First-principles data

Task: estimate the r²SCAN+rVV10 result for a cluster of 3 tin atoms on an octahedrally coordinated (1T) SnS2 monolayer (most stable three-dimensional or standing geometry).
Answer: min. d(Sn–Sn), intracluster 2.75 Å, d_min(S_surf) 2.66 Å, cluster net charge from Bader analysis 0.91 e, net spin magnetization of the cluster by Hirshfeld partitioning 0.0 Bohr magnetons and E_adh (vs. isolated cluster at its as-adsorbed geometry, positive if bound) 1.52 eV

Q: What does r²SCAN+rVV10 give for α-quartz SiO2(0001) with 9.7 F per nm², after adsorbing 0.7 HF per nm² (1.44 nm² cell) (remark: a rebuilt layer, which a real surface needn't reach)?
A: The vacuum level shift relative to the unmodified surface, referenced to the electrostatic potential deep in the slab is -0.05 eV.

Q: What does harmonic transition-state theory on RPBE//rev-vdW-DF2 give for decomposition of surface-bound Mo(cyclo-CCHCHCHCHCH)(C6H6) to adsorbed Mo(C6H6) and adsorbed cyclo-CCHCHCHCHCH on molybdenum (111) (remark: an adsorbate's ring lies on the surface, and has nearly left its metal)?
A: The log10(k_f/s⁻¹) at 200 °C is 9.1, the log10(k_f/s⁻¹) at 300 °C is 9.7 and the log10(k_f/s⁻¹) at 400 °C is 10.1.

Q: What does ωB97M-V//ωB97X-D3(BJ) give for the gas-phase silylation Ti(N(CH3)2)2Cl2 + Si2H6 → Ti(N(CH3)2)(SiH3)Cl2 + SiH3N(CH3)2 (remark: not checked against measurements)?
A: The enthalpy barrier at 298 K with respect to the free reactants on the singlet potential energy surface is 100.1 kJ mol⁻¹.

Task: estimate the r²SCAN+rVV10 result for P at the coincidence interface of Mo(110) with two sheets of graphene (one solute atom per 1.12 nm², matched at 16:22 surface cells, rotated by 6.2°, graphene strained by -0.1% and -2.6%) (remark: not checked against measurements; an idealized interface, with no sites tried inside the graphene).
Answer: solute segregation energy to the lowest-energy site from a substitutional site in bulk Mo (negative if bound) -1.96 eV

Q: What does rev-vdW-DF2 give for a parallel bilayer of Bi2Se3 in AbCaB CaBcA stacking (stacking listed bottom to top, anions in uppercase) (remark: not checked against measurements)?
A: The interlayer shear mode of rigid layers is 14.9 cm⁻¹ and the ω_LBM (rigid layers) is 19.4 cm⁻¹.

Task: estimate the r²SCAN+rVV10 result for a free-standing (001) film of 6 cation layers cut from polar orthorhombic (Pca21) ZrO2 (polar axis c, 1×2 cell, with 2 × (OH⁻ added on the positive face and H⁺ added on the negative face), doped with 2 Y for Zr and 1 O vacancy per 53 Å² cell, dopants in the outermost cation layer at the polarization's positive face) (remark: not checked against measurements; includes a lasting rearrangement of the host; sensitive to the arrangement of H; the k-mesh can miss a band edge).
Answer: ionization potential of the positively poled surface 6.65 eV, IE of the P⁻ face 5.54 eV, EA (positive polar face) 2.82 eV, χ (P⁻ surface) 1.70 eV and calculated E_gap (counting any surface states) 3.8 eV

Task: estimate the optB88-vdW//rev-vdW-DF2 result for the reaction Al(N(CH3)2)3* → Al(N(CH3)2)2* + N(CH3)2* on Al-terminated θ-CuAl2(001) precovered with 2.2 Me-amd per nm² (1.83 nm² cell, Me-amd: N,N'-dimethylacetamidinate) (remark: the same calculation in rev-vdW-DF2 missed its lab check on clean surfaces' barriers; the layer has a lower arrangement that the search missed; the layer rearranges into a higher form than its reference, and a lower one may exist).
Answer: ΔE_TS relative to the clean surface (gas-phase reference for both) 0.98 eV

Task: estimate the ωB97M-V/SMD//B3LYP-D4 with no outer waters result for [Ru(C2H3O2)2(OH)(H2O)3] dissolved in water (octahedral, doublet, ligand bound by 2 carboxyl O; ligand, in any protonation state: acetate).
Answer: Ru charge in Knizia's intrinsic atomic orbital scheme 1.32 e, mean intrinsic atomic orbital charge per acetate ligand -0.59 e, IAO charge per coordinated H2O (avg.) 0.12 e, sum of IAO atomic charges over the OH ligand -0.50 e, max q_IAO(H) 0.444 e and Ru atomic spin density 0.87

Q: What does DFT-r2SCAN give for an Sb atom occupying an Ta site in amorphous Ta50C25N25 (mean of the per-site values) (remark: not checked against measurements; a learned potential made the glass; some hops differ from the host atom's; only 1 site gave a value; sites were chosen for an easy hop of the host's atom)?
A: The binding energy to a neighboring Ta vacancy (positive = attractive) is 0.36 eV and the Q − Q_self for the vacancy hop, with Ta as the self-diffusing atom (barrier difference less binding) is -0.81 eV.

Task: estimate the DD-PBE0 on HSE06 geometries result for C on O's site next to Ti on Zr's site in monoclinic ZrO2 [P21/c] (charge -1, spin 1/2, on the O site with 4 Zr at a mean 2.21 Å, about C1 symmetry, nucleus: O with 1 Ti at 2.02 Å and 2 Zr at 2.06 to 2.13 Å, 2.74 Å from the atom with the most spin) (remark: this charge is never the stable one).
Answer: isotropic ¹⁷O hyperfine constant A_iso -6.80 MHz, A_dip(¹⁷O) (A∥ = A_iso + 2A_dip) -2.37 MHz, ¹⁷O quadrupolar coupling constant C_Q -1.31 MHz and atomic spin population (Voronoi partitioning) 0.014 electrons

Q: What does DFT-HSE06 give for Zn_Al in α-Al2O3 (spin state with total moment 1 μB for defect charge 0 and 0 μB for defect charge -1) (remark: such values missed their lab check)?
A: The PL FWHM (0 K, electron capture, initial charge 0) is 0.63 eV.

Q: What does DFT-HSE06 give for Mo_Sn in cassiterite (SnO2) (charge 0, spin 1, about C2h symmetry, nucleus: O with 1 Mo at 2.03 Å and 2 Sn at 2.07 to 2.08 Å, 2.03 Å from the atom with the most spin, mean of 2 alike)?
A: The principal component of A(¹⁷O) with the smallest absolute value is 0.71 MHz, the ¹⁷O principal hyperfine coupling constant (middle by magnitude) is 0.96 MHz, the largest-magnitude principal value of the ¹⁷O hyperfine tensor is 4.43 MHz and the core spin-polarisation contribution to A_iso(¹⁷O) is 0.54 MHz.

Task: estimate the HSE06 on r²SCAN geometries result for a Ga atom (bonded to 6 O; 2.71 Å from the defect) at interstitial H (charge +1; as a hydroxyl; nearest metals Ga at 2.3 Å, Ga at 2.4 Å, Ga at 2.7 Å, Ga at 2.7 Å and Ga at 3.0 Å) in non-crystalline Ga2O3 (remark: such values missed their lab check; a learned potential made the glass; the sign means little, as η is near 1).
Answer: ⁷¹Ga quadrupole coupling constant (C_Q) 13.0 MHz

Q: What does ωB97M-V/C-PCM//B3LYP-D4 give for water attack on the SiF2-NH Si-N bond of the cyclic silicon nitride cluster SiF2NH(SiH2NH) in aqueous solution (associative pathway in pure water, 3 extra explicit H2O) (remark: this method missed its lab check; the change with temperature is unreliable; ωB97M-V's Si-N barriers are far below those from measured etch rates)?
A: The log₁₀(k_TST/s⁻¹) per bond (pure H₂O, 80 °C) is 6.4 and the log₁₀(k_TST/s⁻¹) per bond (pure H₂O, 160 °C) is 6.0.

Q: What does HSE06 ΔSCF give for an N atom (bonded to 1 H at 1.02 Å and 2 Si at 1.69 to 1.72 Å; 2.8 Å from the defect's centre; 2.8 Å into the amorphous Si3N4 from the interface at the metal face (0001) of Al0.25Ga0.75N) at an N dangling bond (backed by two Si and one Ga) (charge -1; 1.1 Å into the amorphous Si3N4 from the interface at the metal face (0001) of Al0.25Ga0.75N) in a stack of Si3N4 on the polar faces of Al0.25Ga0.75N (remark: atoms' shifts narrowly missed their lab check; one small model of the interface; includes this model's interface dipole)?
A: The N 1s CLS vs. the mean BE in the defect-free Al0.25Ga0.75N interior is -0.35 eV.